Calculated properties

At the r²SCAN level, monoclinic MoTa₄Ti (C2/m) (uniaxial strain ∥ [100]: +1.5%, transverse dimensions constant) shows a near-Fermi-level density of states (DOS, window half-width ≈ 0.2 eV) of 1.252 states/eV per atom, a strain energy Es of 3.374 meV per atom and a uniaxial normal stress (compression negative) of 4.065 GPa.
At the rev-vdW-DF2 level, Sn3GeS8 (P1) shows a reciprocal of the direction-averaged inverse hole effective mass of 0.723 m₀ and an energy relative to the composition-weighted average of SnS₂ and GeS₂ in their P21 forms of -8.210 meV per atom.
At the HISS level, tetragonal Na₄Fr₄Te₃Se (I4mm) (+3% strain applied along the [110] axis) shows a lowest ω_opt(Γ) (< 0 if imaginary) of 26.02 cm-1.
At the PBEsol+DMFT level, trigonal MoSiGe (P3₂12) (biaxially strained by -0.75% in the (0001) plane) shows a theoretical energy gap of 0.00 eV.
At the HSE level, Zr3Ni (P4/mmm) shows an elastic constant C13 of 90.76 GPa, an elastic constant C33 of 151.3 GPa, an elastic constant C44 of 49.29 GPa, a νH of 0.328, a polycrystalline longitudinal sound velocity of 4.992 km s⁻¹ and a polycrystalline transverse sound velocity of 2.528 km s⁻¹.
At the PET-OMAD-S (machine-learned potential) level, tetragonal Hg₃SeTe₂ (I4̄m2) shows an average volume per atom of 32.7 Å³ per atom.
At the MACE-MPA-0 (machine-learned potential) level, Ca3CuAl3Si2 (P-62m) shows an elastic constant C44 of 52.05 GPa, a νH of 0.230, a polycrystalline longitudinal sound velocity of 6.314 km s⁻¹, a polycrystalline transverse sound velocity of 3.741 km s⁻¹ and a θD from elastic constants of 455.8 K.
According to GGA-PBEsol, hexagonal ordered Cu₃Al₀.₅Ga₀.₅ (P6̄m2) has a formation enthalpy of -0.16 eV/atom.